harmonic transition-state theory on optB88-vdW//rev-vdW-DF2 predicts that the elementary step AlH(N(CH3)2)* → AlH* + N(CH3)2* over the Al/Ni-terminated NiAl(110) slab (remark: the same calculation in rev-vdW-DF2 missed its lab check on barriers) has a log10(k1/s⁻¹), forward step, T = 200 °C of 1.6, a log10(k1/s⁻¹), forward step, T = 300 °C of 3.5, a log10(k1/s⁻¹), forward step, T = 400 °C of 4.9 and a log₁₀(k_−1/s⁻¹), reverse step, per site with θ = 1 for each reacting adsorbate, T = 300 °C of 10.0.
harmonic transition-state theory on rev-vdW-DF2 predicts that the step in which adsorbed CHCHCHCHC and adsorbed O react to give adsorbed CHCCHCHC and adsorbed OH on Ru(10-11) (remark: this method missed its lab check on barriers) has a common logarithm of the rate constant of the forward reaction in s⁻¹ per site, at 200 °C and unit coverages of -3.2, a common logarithm of the rate constant of the forward reaction in s⁻¹ per site, at 300 °C and unit coverages of -0.3, a common logarithm of the rate constant of the forward reaction in s⁻¹ per site, at 400 °C and unit coverages of 1.8 and a log₁₀(k_−1/s⁻¹), reverse step, per site with θ = 1 for each reacting adsorbate, T = 300 °C of 3.5.
harmonic transition-state theory on optB88-vdW//rev-vdW-DF2 predicts that the reaction Si2* → 2 Si* on Mo(110) (remark: the same calculation in rev-vdW-DF2 missed its lab check on barriers; the saddle is mainly another motion than the bond's breaking) has a log10(k1/s⁻¹), forward step, T = 200 °C of 5.7, a log10(k1/s⁻¹), forward step, T = 300 °C of 6.9, a log10(k1/s⁻¹), forward step, T = 400 °C of 7.8 and a log₁₀(k_−1/s⁻¹), reverse step, per site with θ = 1 for each reacting adsorbate, T = 300 °C of 7.2.
harmonic transition-state theory on r2SCAN+rVV10//rev-vdW-DF2 gives the elementary step CH3N(C)CHCN(CH)CH3* + * → CH3N(C)CHCN(C)CH3* + H* on Co(0001) (remark: the same calculation in rev-vdW-DF2 missed its lab check on barriers) a log10(k1/s⁻¹), forward step, T = 200 °C of 9.0, a log10(k1/s⁻¹), forward step, T = 300 °C of 9.8, a log10(k1/s⁻¹), forward step, T = 400 °C of 10.3 and a log₁₀(k_−1/s⁻¹), reverse step, per site with θ = 1 for each reacting adsorbate, T = 300 °C of 7.3.
harmonic transition-state theory on optB88-vdW//rev-vdW-DF2 gives the reaction CCH2CH2C* → 2 CH2C* on Ir(111) (remark: the same calculation in rev-vdW-DF2 missed its lab check on barriers) a log10(k1/s⁻¹), forward step, T = 200 °C of -0.7, a log10(k1/s⁻¹), forward step, T = 300 °C of 1.9, a log10(k1/s⁻¹), forward step, T = 400 °C of 3.8 and a log₁₀(k_−1/s⁻¹), reverse step, per site with θ = 1 for each reacting adsorbate, T = 300 °C of 2.1.
harmonic transition-state theory on RPBE//rev-vdW-DF2 predicts that the reaction Ta(NH2)F* + H* → Ta(NH2)* + HF* on N-terminated ε-TaN(10-11) (remark: freeing the products takes more than this barrier; a much lower path may exist; a reactant or product has no intact minimum) has a common logarithm of the rate constant of the forward reaction in s⁻¹ per site, at 200 °C and unit coverages of -19.0, a common logarithm of the rate constant of the forward reaction in s⁻¹ per site, at 300 °C and unit coverages of -13.2 and a common logarithm of the rate constant of the forward reaction in s⁻¹ per site, at 400 °C and unit coverages of -9.1.
harmonic transition-state theory on r2SCAN+rVV10//rev-vdW-DF2 gives the reaction CH3CH2CH* → CH3CH2C* + H* on Ni/Si-terminated NiSi(111) (remark: the same calculation in rev-vdW-DF2 missed its lab check on barriers) a log10(k1/s⁻¹), forward step, T = 200 °C of 1.8, a log10(k1/s⁻¹), forward step, T = 300 °C of 3.8, a log10(k1/s⁻¹), forward step, T = 400 °C of 5.3 and a log₁₀(k_−1/s⁻¹), reverse step, per site with θ = 1 for each reacting adsorbate, T = 300 °C of 2.5.
harmonic transition-state theory on r2SCAN+rVV10//rev-vdW-DF2 predicts that cyclo[CCH(O)CHCHCHCH2]* + O* → cyclo[CCH(O)CHCHCHCH]* + OH* on Rh(211) (remark: the same calculation in rev-vdW-DF2 missed its lab check on barriers; the slab's lower magnetic state isn't used) has a common logarithm of the rate constant of the forward reaction in s⁻¹ per site, at 200 °C and unit coverages of -0.9, a common logarithm of the rate constant of the forward reaction in s⁻¹ per site, at 300 °C and unit coverages of 1.5, a common logarithm of the rate constant of the forward reaction in s⁻¹ per site, at 400 °C and unit coverages of 3.2 and a log₁₀(k_−1/s⁻¹), reverse step, per site with θ = 1 for each reacting adsorbate, T = 300 °C of -3.2.
harmonic transition-state theory on rev-vdW-DF2 predicts that the reaction AlH2I* → AlHI* + H* on Al/Co-terminated CoAl(110) (remark: this method missed its lab check on barriers) has a log10(k1/s⁻¹), forward step, T = 200 °C of 13.0, a log10(k1/s⁻¹), forward step, T = 300 °C of 13.0, a log10(k1/s⁻¹), forward step, T = 400 °C of 13.0, a log₁₀(k_−1/s⁻¹), reverse step, per site with θ = 1 for each reacting adsorbate, T = 300 °C of 11.6 and a log10 of the reactive sticking coefficient at 300 °C of 0.0.
harmonic transition-state theory on rev-vdW-DF2 gives the surface reaction C2H4* → CH2CH* + H* on the Si-terminated PtSi(011) surface (axes b < a < c) (remark: this method missed its lab check on barriers) a log10(k1/s⁻¹), forward step, T = 200 °C of -3.2, a log10(k1/s⁻¹), forward step, T = 300 °C of -0.3, a log10(k1/s⁻¹), forward step, T = 400 °C of 1.7, a log₁₀(k_−1/s⁻¹), reverse step, per site with θ = 1 for each reacting adsorbate, T = 300 °C of 1.2 and a log10 of the reactive sticking coefficient at 300 °C of -2.2.
harmonic transition-state theory on rev-vdW-DF2 gives the dissociation of Mo(NH3)Cl4* into MoCl4* and NH3* on Mo/N-terminated β-Mo2N(001) (remark: this method missed its lab check on barriers; only an estimate, as no saddle converged) a log10(k1/s⁻¹), forward step, T = 200 °C of 2.9, a log10(k1/s⁻¹), forward step, T = 300 °C of 5.0 and a log10(k1/s⁻¹), forward step, T = 400 °C of 6.5.
harmonic transition-state theory on rev-vdW-DF2 gives dissociation of adsorbed CH3CHCH into CH2CHCH* and H* on Si-terminated t-MoSi2(112) (tetragonal) (remark: this method missed its lab check on barriers) a log10(k1/s⁻¹), forward step, T = 200 °C of 6.0, a log10(k1/s⁻¹), forward step, T = 300 °C of 7.0, a log10(k1/s⁻¹), forward step, T = 400 °C of 7.7 and a log₁₀(k_−1/s⁻¹), reverse step, per site with θ = 1 for each reacting adsorbate, T = 300 °C of 4.9.
harmonic transition-state theory on r2SCAN+rVV10//rev-vdW-DF2 predicts that the reaction Ti(N(CH3)2)Cl2* → Ti(N(CH3)2)Cl* + Cl* on Al-terminated γ-TiAl(110) (remark: the same calculation in rev-vdW-DF2 missed its lab check on barriers; the energy of spin polarization is rev-vdW-DF2's; the slab's lower magnetic state isn't used) has a log10(k1/s⁻¹), forward step, T = 200 °C of 7.0, a log10(k1/s⁻¹), forward step, T = 300 °C of 8.1, a log10(k1/s⁻¹), forward step, T = 400 °C of 8.9 and a log₁₀(k_−1/s⁻¹), reverse step, per site with θ = 1 for each reacting adsorbate, T = 300 °C of 11.9.
harmonic transition-state theory on rev-vdW-DF2 predicts that *CHOH → *COH + *H on the Al/Ir-terminated IrAl(110) facet (remark: this method missed its lab check on barriers) has a log10(k1/s⁻¹), forward step, T = 200 °C of 3.5, a log10(k1/s⁻¹), forward step, T = 300 °C of 5.2, a log10(k1/s⁻¹), forward step, T = 400 °C of 6.4 and a log₁₀(k_−1/s⁻¹), reverse step, per site with θ = 1 for each reacting adsorbate, T = 300 °C of 1.5.
harmonic transition-state theory on optB88-vdW//rev-vdW-DF2 predicts that BN_ads → B_ads + N_ads on Al3Sc(111), Al/Sc-terminated (remark: the same calculation in rev-vdW-DF2 missed its lab check on barriers; the surface itself rearranges) has a log10(k1/s⁻¹), forward step, T = 200 °C of 0.4, a log10(k1/s⁻¹), forward step, T = 300 °C of 2.6 and a log10(k1/s⁻¹), forward step, T = 400 °C of 4.2.
harmonic transition-state theory on r2SCAN+rVV10//rev-vdW-DF2 predicts that the reaction Al(Me-amd)(CH3)2* → Al(CH3)2* + Me-amd* on Al-terminated θ-CuAl2(001) (Me-amd: N,N'-dimethylacetamidinate) (remark: the same calculation in rev-vdW-DF2 missed its lab check on barriers) has a log10(k1/s⁻¹), forward step, T = 200 °C of 5.2, a log10(k1/s⁻¹), forward step, T = 300 °C of 6.8, a log10(k1/s⁻¹), forward step, T = 400 °C of 7.9, a log₁₀(k_−1/s⁻¹), reverse step, per site with θ = 1 for each reacting adsorbate, T = 300 °C of 8.9 and a log10 of the reactive sticking coefficient at 300 °C of 0.0.